First-principles data

LAK run on Hg1 Zr3 (space group Pm-3n, #223), DFT-r2SCAN optimised crystal structure finished: ballistic conductance per area (across the (001) plane) = 0.436 ×10¹⁵ S/m², ballistic conductance per area (across the (110) plane) = 0.447 ×10¹⁵ S/m², ballistic conductance per area (across the (111) plane) = 0.446 ×10¹⁵ S/m²
harmonic transition-state theory on rev-vdW-DF2 run on transfer of an hfac ligand from adsorbed RuO(hfac) to the Ru(0001) surface to leave adsorbed RuO, hfac: hexafluoroacetylacetonate (remark: this method missed its lab check on barriers) finished: log10 of the forward rate constant in s⁻¹ (200 °C) = 5.2, log10 of the forward rate constant in s⁻¹ (300 °C) = 6.6, log10 of the forward rate constant in s⁻¹ (400 °C) = 7.5, log10 of the backward rate constant in s⁻¹ (300 °C, per site at unit coverages) = 6.9
HSE06 ΔSCF run on amorphous HfO2 on amorphous InGaZnO4, O atom (bonded to 1 H at 0.99 Å, 1 Zn at 1.99 Å and 1 Hf at 2.10 Å; bonded to the added H; 0.7 Å into the amorphous InGaZnO4 from the interface) at an O vacancy with added H (charge +3; 0.2 Å into the amorphous InGaZnO4 from the interface) in a stack (remark: atoms' shifts narrowly missed their lab check; one small model of the interface; includes a wider rearrangement of the stack; atoms move off their sites; the passivant doesn't stay bonded at the defect) finished: core-level O 1s binding-energy shift (relative to the same atom without the defect) = 1.21 eV
DD-PBE0 on HSE06 geometries run on B1 N1 (space group F-43m, #216), Vac_B–Vac_N, charge -1, spin 1/2, about Cs symmetry, nucleus: N with 4 B at 1.56 to 1.59 Å, 2.44 Å from the atom with the most spin finished: isotropic ¹⁴N hyperfine coupling a = 7.06 MHz, axial ¹⁴N hyperfine coupling b (A∥ = a + 2b) = 2.31 MHz, quadrupole coupling eQVzz/h of ¹⁴N = 0.08 MHz, net spin on the atom (in its Voronoi cell) = 0.036 electrons
RPBE on rescaled r2SCAN geometries run on Cu (space group Fm-3m, #225), brittle cleavage along a (100) sheet of Sn solutes occupying Cu lattice sites, Sn areal density 3.92 nm⁻², i.e. 1 per 4 in-plane primitive cells, uncharged cell, interlayer spacing 1.79 Å at the cut (remark: not checked against measurements) finished: change in the rigid work of separation per Sn atom (from the pure crystal's) = -0.87 eV, peak traction (in rigid separation, estimated at r2SCAN's peak opening) = 15.1 GPa, relative change in the peak traction (from the pure crystal's, estimated at r2SCAN's peak opening) = -17.5 %
ωB97M-V/SMD//B3LYP-D4 run on intermediate IM2 in the Si-Sn bond-breaking reaction of HF2⁻(aq) with the SiGeSn model cluster Si(OH)3-SnH3, 3 further explicit waters, etchant at 1 mol/L, associative path; at this point: with the bond broken and a new group on the center finished: intrinsic atomic orbital charge on the central Si = 2.00 e, intrinsic atomic orbital charge on the leaving Sn = -0.15 e, Si-F Wiberg bond order (new bond) = 0.61
HSE06-D3(BJ)//r2SCAN+rVV10 run on hydrogen-passivated silicon (001) 2×1 surface with one buried Ge atom just under the reaction site, reaction SiCl2(g) + H* → SiHCl2* (insertion in a surface bond) at a surface Si atom, 2.36 nm² surface cell (remark: not checked against measurements) finished: activation barrier (from the adsorbed state) = 0.75 eV, transition-state energy (relative to the separated reactants) = -0.18 eV, reverse barrier = 1.97 eV, overall barrier (largest rise from any state to a later one) = 0.75 eV
r2SCAN+rVV10 run on slab model of the orthorhombic Pca21 ZrO2 (001) surface (free-standing, 6 cation layers), bulk polarization along c, both surfaces with 2 NH3 adsorbed apiece per 27 Å² cell, surface polarity assigned as cleaved (remark: not checked against measurements; the film left that phase as it relaxed, and what it became depends on the search) finished: mean bond length of NH2 bound to 2 cations (at the polarization's negative face) = 2.21 Å, mean Bader charge of NH2 bound to 2 cations (at the polarization's negative face) = -0.58 e, mean bond length of NH3 bound to 1 cation (at the polarization's negative face) = 2.34 Å, mean Bader charge of NH3 bound to 1 cation (at the polarization's negative face) = 0.04 e, mean bond length of O bound to 2 cations (at the polarization's negative face) = 1.99 Å, mean Bader charge of O bound to 2 cations (at the polarization's negative face) = -1.26 e